DFT results

Within RS-DDH, Te(Cl) (site 4 of 4) in Li3CuCl4 (space group R3m) (1 in 16) is found to have a calculated HOMO-LUMO energy gap ΔEHL of 0.000 eV, a net spin magnetisation per cell of 1 Bohr magnetons and a maximum spin magnetic moment on a single atom of 0.514 Bohr magnetons.